Benchmark for brucite-type Cd(OH)2

Density: measured: 4.79 g/cm³ (hexagonal); 4.8 g/cm³ (298 K); 4.81 g/cm³ (β, C6 type, directly measured density, not X-ray) | calculated: r²SCAN+rVV10 5.01 g/cm³; r2SCAN 4.87 g/cm³; r²SCAN+D4 4.97 g/cm³; rev-vdW-DF2 4.845 g/cm³; r²SCAN+D3 4.99 g/cm³; PBE+D3(BJ) 4.853 g/cm³; r²SCAN+D3(BJ) 4.987 g/cm³
Lattice constant c: measured: 4.701 Å (brucite type); 4.679 Å (hexagonal); 4.67 Å (CdI2 type) | calculated: r²SCAN+D3(BJ) 4.565 Å; rev-vdW-DF2 4.611 Å; PBE+D3(BJ) 4.583 Å; r²SCAN+rVV10 4.551 Å
Formation energy: measured: -560.7 kJ/mol, or -1.162 eV/atom (formation enthalpy, 298.15 K, precipitated); -133.26 kcal/mol, or -1.1557 eV/atom (formation enthalpy, 298 K) | calculated: r²SCAN+rVV10 -1.187 eV/atom; LDA -1.26 eV/atom; r2SCAN -1.156 eV/atom; PBE+D3(BJ) -1.074 eV/atom; r²SCAN+D3 -1.176 eV/atom; vdW-DF-C09 -1.174 eV/atom; rev-vdW-DF2 -1.106 eV/atom; SevenNet-0+D3(BJ) (machine-learned potential) -1.113 eV/atom; r²SCAN+D4 -1.181 eV/atom